DFT results

Formula	Symmetry	Theory	Calculated E_gap [eV]
PtRh2O4	P2/m	r2SCAN+rVV10	0.00
NaLi3Te2	Pmn2_1	HSE06 hybrid DFT	3.32
CaMgS2	P63mc	r2SCANh	4.02
InSiTe3	R-3	DFT (PBE)	0.67
PtSnTe	Pca2_1	HSE06 hybrid DFT	0.17
BrCl	Cmcm	HSEsol	3.13
Y3SiTe6	P-1	HSE06 hybrid DFT	1.06
Sr2CdAs2	Cmc2_1	DFT (PBE)	0.52
EuPtGa	Pnma	DFT (PBE)	0.00
Li3B13N14	P2_1	r2SCANh	4.55
KTiF4	Cmcm	r2SCAN meta-GGA	1.08
BeAlF5	I-4	DD-r2SCANH	15.12
SrPbLuTaO6	R3	HSE06 hybrid DFT	4.76
BaLaPt7	R-3m	r2SCAN meta-GGA	0.00
Sr4V3O9	Immm	DFT (PBE)	0.00
CuBe3AlSe5	P1	r2SCANh	3.04